unsupported 8-cation-layer (101) slab cleaved from ferroelectric o-HfO2 (Pca21), c as the polar axis, uptake of 3 HCl per surface in a 36 Å² cell / r²SCAN+rVV10 (remark: not checked against measurements; includes the effect of the field from its faces' net charge; it may have no barrier to the lower form; only metastable) / half the slab's total excess 2D stress along the 5.01 Å lattice vector (tensile positive): -2.88 N/m / half the slab's total excess 2D stress perpendicular to the 5.01 Å lattice vector (tensile positive): -1.53 N/m / unsigned excess shear stress τ per film face along the cell's 5.01 Å side: 1.03 N/m